Formula & System & Method & Remark & Net Ir growth per cycle (200 °C) [atoms/nm²] & Net Ir growth per cycle (300 °C) [atoms/nm²] \\
\hline
Ir grown on Ir(211) by thermal ALD with alternating CpIr(CO)2 and HCOOH pulses & doses: 10 Pa for 2 s then 100 Pa for 10 s, with 5 s purges & a mean-field microkinetic model on optB88-vdW//rev-vdW-DF2 (worse than guessing on published processes) & this model missed its lab check; every site acts as a step edge in the model; the precursor already loosens a ligand as it lands; the model has no sink for the precursor's carbon, so any that stays limits growth; no growth of Ir, with solid C favoured; that may be false, as this functional puts deposition too far uphill; not yet steady; a gap in growth may be false, as a full layer can jam in the model & 0.0078 & 0.00 \\